Within DFT (r2SCAN), Ti4SnO10 in P-421m is found to have a net moment of 0.00 μB/atom.
ScInTe3 in Cmc21 was studied in DFT (r2SCAN), where its energy of formation equals -0.93 eV/atom.
Within hybrid DFT (HSE06), PSe2 in C2 is found to have a calculated least direct gap of 1.97 eV.
Nb5AlC2 in Immm, No. 71 was studied in DFT (r2SCAN), where its shear modulus equals 68 GPa and its Young's modulus equals 184 GPa.
Within r2SCAN+rVV10, the Ag2CdSiS4 (001) surface in I-42m, No. 121 (remark: may be polar) is found to have a surface energy of 1.28 J/m2.
Ga5As3Te3 in Pmm2, No. 25 was studied in HSE06 with spin-orbit coupling where it matters, averaged at 300 K, over all directions, where its mean hole mass in HSE06 equals 0.44 mₑ.
Within OFR2, Fe8Al in I4/mmm, No. 139 is found to have an energy of formation of -0.07 eV/atom.
Chevrel-phase Mo3Te4 was studied in r2SCAN+rVV10, where its elongation of the equilibrium shape equals 1, its flatness of the equilibrium shape equals 1.04, its mean surface energy of the equilibrium shape equals 0.471 J/m² and its formation energy of a 5 nm particle equals -0.188 eV per atom.
Within DFT (r2SCAN), the neutral point defect Va_O in CaZrV2O8 in I-4m2, No. 119 (O-rich) is found to have a defect formation energy of 5.02 eV.
the ZrCuGa (10-12) surface in P63/mmc, No. 194 was studied in DFT (r2SCAN), where its work function equals 3.92 eV.
In experiments on W (Im-3m), the shear modulus is 150 GPa and the Young's modulus is 407 GPa (wire). bcc W was studied in DFT (r2SCAN), where its shear modulus equals 162 GPa and its Young's modulus equals 417 GPa.
Mg4Hg11VS16 in Fmm2, No. 42 was studied in r2SCAN+rVV10 (remark: the magnetic order is undecided), where its net moment equals 0.00 μB/atom.
K3Nb(O2)4 in I-42m, No. 121 was studied in DFT (r2SCAN), where its shear modulus equals 19 GPa and its Young's modulus equals 48 GPa.
Within the study of doping limits (r2SCAN+rVV10, against HSE06's band edges), Sc2GeTe4 in C2/m, No. 12 is found to have a n-type doping limit below the conduction-band bottom of 0.61 eV and a p-type doping limit above the valence-band top of 0.38 eV.
The (100) surface of Ca2Zr3O8 in C2/m was studied in band alignment (HSE06, as a correction to r2SCAN), where its barrier for electrons from cubic SiC by HSE06 equals 4.39 eV, its barrier for holes from cubic SiC by HSE06 equals -1.22 eV and its limiting barrier from cubic SiC by HSE06 at the most stable face equals -1.22 eV.
An isolated Au solute atom in Ti3GaC in Cmcm, No. 63 was studied in DFT (r2SCAN), where its heat of solution of Au equals -1.05 eV, its heat of solution of Au at saturation equals 0.30 eV and its change of volume by one atom of Au equals 2.4 Å³.
SrMg3In2 in C2/m was studied in r2SCAN+rVV10, where its volume equals 27.1 Å³/atom.
CuCdGaS3 in Cm, No. 8 was studied in HSE06+D3, where its energy of formation equals -0.70 eV/atom.
MgHf3 in Pm-3m, No. 221 was studied in DFT (r2SCAN), where its density equals 10.74 g/cm³, its cohesive energy equals 5.09 eV/atom and its states at Fermi level equals 0.63 per eV per atom.
Within r2SCAN+rVV10, Ca2Pt2Zn in Immm, No. 71 is found to have a bulk modulus of 91 GPa.
The point defect H_i in SrMg6Si2 in P4/mmm, No. 123 was studied in DFT (r2SCAN), where its binding energy of one added H atom equals -0.03 eV, its volume that one added H atom takes up equals 1.4 Å³ and its change of the cell's net moment with one H atom added equals 0.00 μB.
Within the study of doping limits (r2SCAN, against HSE06's band edges), PtGeS in Pca21, No. 29 is found to have a n-type doping limit below the conduction-band bottom of -0.80 eV and a p-type doping limit above the valence-band top of -0.40 eV.
Within r2SCAN+rVV10, Sc2Hg3In3 in Pmmm, No. 47 is found to have a bulk modulus of 77 GPa.
Zn15SnSi16As16P16 in C2, No. 5 was studied in HSEsol, where its calculated band gap with spin-orbit coupling equals 0.48 eV, its density equals 4.20 g/cm³ and its energy above competing phases equals 37 meV/atom.